Computed values

* bare β-Si3N4(0001), O atom (bonded to C, and to Si of the surface; accepting an H bond from O) of intact adsorbed hexafluoroacetylacetone (enol), coverage 0.67 per nm²: r²SCAN+rVV10 (remark: the surface is metastable, as it has a lower form; at best metastable, as a reacted form is lower) O–C bond length 1.47 angstrom, distance from adsorbate O to the bonded surface Si atom 1.71 angstrom, accepted H-bond length (H···acceptor, O donor) 1.76 angstrom, z coordinate relative to the highest non-hydrogen atom of the slab without adsorbate 1.1 angstrom